First-principles data

| Crystal | System | Functional | Remark | Result |
|---|---|---|---|---|
| hydroxylated m-ZrO2(-111) slab carrying 4.5 bridging OH per nm² | reaction Ru(tmm)(CO)3 → Ru(tmm)(CO)2* + CO (Ru(tmm)(CO)3 = tricarbonyl(trimethylenemethane)ruthenium) at a full inhibitor layer of (dimethylamino)trimethylsilane (bound by SiMe3(NMe2) + H* → SiC3H9* + C2H7N; 3.0 per nm²), less one molecule per cell,, 1.33 nm² surface unit cell | HSE06-D3(BJ)//r2SCAN+rVV10 | not checked against measurements | final-state energy with products adsorbed, relative to reactants at infinite separation 0.63 eV; ΔE_rxn (separated reactants → separated products) 0.63 eV |
| pristine W(110) | reaction [CH2O]* + Mo(cht)(CO)3 → [CH2O]Mo(cht)(CO)2* + CO (Mo(cht)(CO)3 = tricarbonyl(cycloheptatriene)molybdenum) at a full inhibitor layer of trimethoxy(propyl)silane (bound by Si(nPr)(OMe)3 → SiC5H13O2* + CH2O* + ½ H2; 2.0 per nm²), 1.48 nm² surface unit cell | r2SCAN+rVV10 | not checked against measurements | final-state energy with products adsorbed, relative to reactants at infinite separation 1.17 eV |
| CH3NH* → CH2NH* + H* on Al/Ir-terminated IrAl(110) | - | rev-vdW-DF2 | not checked against measurements | ΔE_rxn (species adsorbed separately) -0.26 eV |
| reaction between adsorbed SiH4 and adsorbed Br giving adsorbed SiH3 and adsorbed HBr on Si-terminated C49-TiSi2(021) (indexed with a < c < b) | - | r2SCAN+rVV10//rev-vdW-DF2 | not checked against measurements | ΔE_rxn (species adsorbed separately) 0.61 eV |
| fragmentation of cyclo[CH(SiI2)CHCHCHCH] into cyclopentadienyl and SiI2 (all species adsorbed) on the Si-terminated (10-11) plane of MoSi2 in its hexagonal phase | - | r2SCAN+rVV10//rev-vdW-DF2 | not checked against measurements; the surface itself rearranges | ΔE_rxn (species adsorbed separately) 0.07 eV |
| elementary step Ru(CH3C(CH)C(CH2)CH3)(ads) → Ru(ads) + CH3C(CH)C(CH2)CH3(ads) on the Ru(10-11) surface | - | rev-vdW-DF2 | this method puts whole depositions too far uphill | ΔE_rxn (species adsorbed separately) -0.29 eV |
| reaction (Cp)* → cyclo[CCHCHCHCH]* + H* on Al-terminated γ-TiAl(110) | - | rev-vdW-DF2 | not checked against measurements | ΔE_rxn (species adsorbed separately) -0.07 eV |
| TiF3* → TiF2* + F* on N/Ti-terminated TiN(100) | - | r2SCAN+rVV10//rev-vdW-DF2 | this method puts whole depositions too far uphill | ΔE_rxn (species adsorbed separately) 0.44 eV |